Simulation summary

When a Na-for-Ga substitution in monoclinic Ga2O3 (octahedral Ga site, neutral, 1e20 defects/cm³) is calculated with r²SCAN + T-matrix and Boltzmann transport (remark: this method missed its lab check; the longest shear waves are probably too slow; rough, as an atom is too loosely held to be harmonic), the mean phonon-defect scattering rate τ⁻¹ at a frequency of 1 THz is 230 ns⁻¹.
When a Fe interstitial in wurtzite OZn (charge +3, 5 unpaired electrons, no free-carrier scattering, 1e20 defects/cm³) is calculated with PBEsol (partly with r²SCAN force constants) + T-matrix and Boltzmann transport (remark: the same calculation in r2SCAN missed its lab check on dopants that give free carriers; the defect's scattering is probably a little low; leaves out scattering by the defect's spin or reorientation), the mean phonon-defect scattering rate τ⁻¹ at a frequency of 1.5 THz is 30 ns⁻¹, the mean phonon-defect scattering rate τ⁻¹ at a frequency of 2 THz is 140 ns⁻¹, the mean phonon-defect scattering rate τ⁻¹ at a frequency of 3 THz is 120 ns⁻¹ and the mean phonon-defect scattering rate τ⁻¹ at a frequency of 4 THz is 130 ns⁻¹.
We ran PBEsol (partly with r²SCAN force constants) + T-matrix and Boltzmann transport on a Ni-for-In substitution in zincblende InP in #216 (charge -1, 2 unpaired electrons, no free-carrier scattering, 1e20 defects/cm³) (remark: the same calculation in r2SCAN missed its lab check on dopants that give free carriers; the defect's scattering is probably a little low; leaves out scattering by the defect's spin or reorientation; from a small supercell, whose images affect the defect strongly; sensitive to a small gap between the defect's levels) and found that its mean phonon-defect scattering rate τ⁻¹ at a frequency of 0.5 THz is 1.9 ns⁻¹, its mean phonon-defect scattering rate τ⁻¹ at a frequency of 1 THz is 140 ns⁻¹, its mean phonon-defect scattering rate τ⁻¹ at a frequency of 1.5 THz is 59 ns⁻¹, its mean phonon-defect scattering rate τ⁻¹ at a frequency of 2 THz is 69 ns⁻¹ and its mean phonon-defect scattering rate τ⁻¹ at a frequency of 3 THz is 76 ns⁻¹.
When a Li-for-Ga substitution in hexagonal GaN (neutral, 2 unpaired electrons, 1e20 defects/cm³) is calculated with PBEsol (partly with r²SCAN force constants) + T-matrix and Boltzmann transport (remark: the same calculation in r2SCAN missed its lab check; leaves out scattering by the defect's spin or reorientation; the change in the bonds probably reaches beyond the atoms calculated; from a small supercell, whose images affect the defect strongly; sensitive to a small gap between the defect's levels), the mean phonon-defect scattering rate τ⁻¹ at a frequency of 1 THz is 0.33 ns⁻¹, the mean phonon-defect scattering rate τ⁻¹ at a frequency of 1.5 THz is 1.6 ns⁻¹, the mean phonon-defect scattering rate τ⁻¹ at a frequency of 2 THz is 4.7 ns⁻¹, the mean phonon-defect scattering rate τ⁻¹ at a frequency of 3 THz is 22 ns⁻¹, the mean phonon-defect scattering rate τ⁻¹ at a frequency of 4 THz is 69 ns⁻¹ and the mean phonon-defect scattering rate τ⁻¹ at a frequency of 6 THz is 80 ns⁻¹.
We ran HSE06 (partly with r²SCAN force constants) + T-matrix and Boltzmann transport on Co on C's site in 3C-SiC in F-43m (charge +2, 1 unpaired electron, Co relaxed off the site, like an interstitial beside a vacancy, no free-carrier scattering, 1e20 defects/cm³) (remark: the same calculation in r2SCAN missed its lab check on dopants that give free carriers; the defect's scattering is probably a little low; leaves out scattering by the defect's spin or reorientation; from a small supercell, whose images affect the defect strongly; rough, as a distortion around the defect is nearly unstable) and found that its mean phonon-defect scattering rate τ⁻¹ at a frequency of 2 THz is 4.1 ns⁻¹, its mean phonon-defect scattering rate τ⁻¹ at a frequency of 3 THz is 280 ns⁻¹, its mean phonon-defect scattering rate τ⁻¹ at a frequency of 4 THz is 260 ns⁻¹, its mean phonon-defect scattering rate τ⁻¹ at a frequency of 6 THz is 170 ns⁻¹, its mean phonon-defect scattering rate τ⁻¹ at a frequency of 8 THz is 180 ns⁻¹ and its mean phonon-defect scattering rate τ⁻¹ at a frequency of 12 THz is 150 ns⁻¹.
We ran PBEsol (partly with r²SCAN force constants) + T-matrix and Boltzmann transport on a Na interstitial in rocksalt MgO (charge +1, no free-carrier scattering, 1e20 defects/cm³) (remark: the same calculation in r2SCAN missed its lab check on dopants that give free carriers; the defect's scattering is probably a little low) and found that its mean phonon-defect scattering rate τ⁻¹ at a frequency of 2 THz is 1300 ns⁻¹, its mean phonon-defect scattering rate τ⁻¹ at a frequency of 3 THz is 450 ns⁻¹, its mean phonon-defect scattering rate τ⁻¹ at a frequency of 4 THz is 290 ns⁻¹, its mean phonon-defect scattering rate τ⁻¹ at a frequency of 6 THz is 290 ns⁻¹, its mean phonon-defect scattering rate τ⁻¹ at a frequency of 8 THz is 170 ns⁻¹ and its mean phonon-defect scattering rate τ⁻¹ at a frequency of 12 THz is 290 ns⁻¹.
When substitutional Ni in c-Si (charge -1, 1 unpaired electron, no free-carrier scattering, 1e20 defects/cm³) is calculated with HSE06 (partly with r²SCAN force constants) + T-matrix and Boltzmann transport (remark: the same calculation in r2SCAN missed its lab check on dopants that give free carriers; leaves out scattering by the defect's spin or reorientation; rough, as its electronic state depends on the k-points), the mean phonon-defect scattering rate τ⁻¹ at a frequency of 1 THz is 38 ns⁻¹, the mean phonon-defect scattering rate τ⁻¹ at a frequency of 1.5 THz is 430 ns⁻¹, the mean phonon-defect scattering rate τ⁻¹ at a frequency of 2 THz is 110 ns⁻¹, the mean phonon-defect scattering rate τ⁻¹ at a frequency of 3 THz is 270 ns⁻¹, the mean phonon-defect scattering rate τ⁻¹ at a frequency of 4 THz is 170 ns⁻¹ and the mean phonon-defect scattering rate τ⁻¹ at a frequency of 6 THz is 130 ns⁻¹.
When C on N's site in β-Si3N4 in P63/m (2c (on the threefold axis) N site, charge +1, C relaxed off the site, no free-carrier scattering, 1e20 defects/cm³) is calculated with HSE06 (partly with r²SCAN force constants) + T-matrix and Boltzmann transport (remark: the same calculation in r2SCAN missed its lab check on dopants that give free carriers; the defect's scattering is probably a little low; this method makes the pure crystal's conductivity far too high), the mean phonon-defect scattering rate τ⁻¹ at a frequency of 2 THz is 0.28 ns⁻¹, the mean phonon-defect scattering rate τ⁻¹ at a frequency of 3 THz is 2.9 ns⁻¹, the mean phonon-defect scattering rate τ⁻¹ at a frequency of 4 THz is 4.2 ns⁻¹, the mean phonon-defect scattering rate τ⁻¹ at a frequency of 6 THz is 48 ns⁻¹, the mean phonon-defect scattering rate τ⁻¹ at a frequency of 8 THz is 80 ns⁻¹ and the mean phonon-defect scattering rate τ⁻¹ at a frequency of 12 THz is 96 ns⁻¹.
When a Ti-for-B substitution in c-AsB (charge -1, 2 unpaired electrons, Ti relaxed off the site, like an interstitial beside a vacancy, no free-carrier scattering, 1e20 defects/cm³) is calculated with HSE06 (partly with r²SCAN force constants) + T-matrix and Boltzmann transport (remark: the same calculation in r2SCAN missed its lab check on dopants that give free carriers; leaves out scattering by the defect's spin or reorientation; from a small supercell, whose images affect the defect strongly), the mean phonon-defect scattering rate τ⁻¹ at a frequency of 1.5 THz is 0.99 ns⁻¹, the mean phonon-defect scattering rate τ⁻¹ at a frequency of 2 THz is 4.2 ns⁻¹, the mean phonon-defect scattering rate τ⁻¹ at a frequency of 3 THz is 120 ns⁻¹, the mean phonon-defect scattering rate τ⁻¹ at a frequency of 4 THz is 120 ns⁻¹, the mean phonon-defect scattering rate τ⁻¹ at a frequency of 6 THz is 160 ns⁻¹ and the mean phonon-defect scattering rate τ⁻¹ at a frequency of 8 THz is 130 ns⁻¹.